Computed values

With PBEsol on HSE06 geometries, we obtain for a substitutional Mn impurity at the Si site (Mn_Si) in zinc blende Si0.5Ge0.5 (an ordered alloy, charge 0, spin 3/2, about C3v symmetry, nucleus: Si with 4 Ge at 2.38 to 2.40 Å, 3.92 Å from the atom with the most spin, mean of 3 alike) (remark: may be spin-contaminated; sensitive to the k-mesh) a net spin on the atom (in its Voronoi cell) of 0.006 electrons. With DD-PBE0 on HSE06 geometries, we obtain for the In-C pair (In_Si–C_Si) in Si (charge 0, spin 1/2, about Cs symmetry, nucleus: Si with 4 Si at 2.36 Å, 3.78 Å from the atom with the most spin, mean of 2 alike, the higher in isotropic coupling's size of 2 such) (remark: the cell is far too small for this state) a net spin on the atom (in its Voronoi cell) of 0.020 electrons.